First-principles data

Q: What does r2SCAN give for a (1 1 -1) slab of Al4W [Cm, #8]?
A: The surface energy γ is 1.58 J m⁻².

Task: estimate the r2SCAN result for the (121) surface of BaAg2In5 [Immm].
Answer: work function Φ 3.76 eV

Task: estimate the r2SCAN result for O2RbSc [P63/mmc, #194].
Answer: formation energy -2.94 eV/atom

Task: estimate the r2SCAN result for CuGa3Hf3 [C2/m, #12].
Answer: mean atomic volume 17.4 Å^3/atom

Task: estimate the r2SCAN result for Co2Al [P-3m1].
Answer: density 7.00 g/cc, energy above the convex hull of competing phases 36 meV/atom, cohesive energy (E_coh) 4.67 eV/atom and electronic DOS g(EF) 0.43 per eV per atom

Q: What does r2SCAN+rVV10 give for OsSnTh2 [Fm-3m, #225]?
A: The net spin moment is 0.00 μB per atom.

Q: What does r2SCAN give for Ge2O6Zr [P42/mnm, #136]?
A: The density is 5.85 g/cc, the energy above the convex hull of competing phases is 124 meV/atom and the cohesive energy (E_coh) is 5.74 eV/atom.

Q: What does r2SCAN+rVV10 give for a (1 0 1) slab of Bi2SiZn [I-42d, #122]?
A: The surface energy γ is 0.65 J m⁻².